DFT results

Crystal & Symmetry & System & Functional & Remark & Result \\
\hline
SrSn2Te3 & Pmc21, no. 26 & Bi_Sn defect (6-fold site), 1 in 8 & r2SCAN meta-GGA & doubtful: the moment doesn't fit the electron count, so bands are partly filled on this k-mesh & net spin magnetization integrated over the cell 0.889 μB; largest atomic spin magnetic moment 0.244 μB \\
ordered In0.8Al0.2Sb & I-4, no. 82 & Ti_Al defect, 1 in 4 & r2SCAN meta-GGA & - & net spin magnetization integrated over the cell 1 μB; largest atomic spin magnetic moment 0.950 μB \\
VSe & P63/mmc & P substituting for V, 1 in 18 & HSE06 hybrid DFT & not the ground state & net spin magnetization integrated over the cell 49.99 μB; largest atomic spin magnetic moment 2.684 μB \\
Sr2ZnO3 & Immm & N substituting for O (next to 1 Zn), 1 in 15 & BLYP+D3 & - & net spin magnetization integrated over the cell 1 μB; largest atomic spin magnetic moment 0.704 μB \\
Ti4AlN3 & P63/mmc & Mn substituting for Ti (3-fold site), 4.17% Mn & vdW-DF-C09 & doubtful: the moment doesn't fit the electron count, so bands are partly filled on this k-mesh & net spin magnetization integrated over the cell 1.988 μB; largest atomic spin magnetic moment 1.860 μB \\
AgAlSiTe4 & I-4, no. 82 & neutral Te_Ag defect, 35-atom cell & r2SCAN+rVV10 & - & net spin magnetization integrated over the cell 1 μB; largest atomic spin magnetic moment 0.345 μB \\
K2NiF4-type Ca2SiO4 & - & Ni_Ca defect, 25% Ni & HLE17 & - & net spin magnetization integrated over the cell 1.998 μB; largest atomic spin magnetic moment 1.507 μB \\
BiRuF6 & R-3, no. 148 & Sn_Ru defect, 1 in 4 & DFT-LDA & - & net spin magnetization integrated over the cell 2 μB; largest atomic spin magnetic moment 0.554 μB \\
delafossite AgGaO2 & R-3m, no. 166 & Pb_Ag defect, 1 in 7 & mTASK & - & net spin magnetization integrated over the cell 1 μB; largest atomic spin magnetic moment 0.217 μB \\
InAl4P4As & R3m, no. 160 & neutral V_In defect, 40-atom cell & r2SCAN+D3(BJ)-ATM & doubtful: the moment doesn't fit the electron count, so bands are partly filled on this k-mesh & net spin magnetization integrated over the cell 1.144 μB; largest atomic spin magnetic moment 0.441 μB \\
CaIrO3-type MgGeO3 & - & Co_Ge defect, 1 in 6 & SOGGA11 & - & net spin magnetization integrated over the cell 1 μB; largest atomic spin magnetic moment 0.671 μB \\
CaPS3 & - & C_P defect in a sheet, 1 in 6 & r2SCAN meta-GGA & - & net spin magnetization integrated over the cell 1 μB \\
VMn2Se3 & Pm, no. 6 & neutral Mn_i defect, 24-atom cell & HISS & doubtful & net spin magnetization integrated over the cell 5 μB \\
Ba2LaNbO6 & C2/m, no. 12 & Sc_Ba defect, 1 in 6 & r2SCAN meta-GGA & - & net spin magnetization integrated over the cell 1 μB; largest atomic spin magnetic moment 0.214 μB \\
alpha-cristobalite GeO2 & P41212, no. 92 & Be_Ge defect, 1 in 8 & DFT (PBEsol) & - & net spin magnetization integrated over the cell 2 μB; largest atomic spin magnetic moment 0.438 μB \\
Rb2MnBr4 & I4/mmm, no. 139 & Cs_Rb defect, 1 in 8 & DFT (PBEsol) & - & net spin magnetization integrated over the cell 0.000 μB; largest atomic spin magnetic moment 4.359 μB \\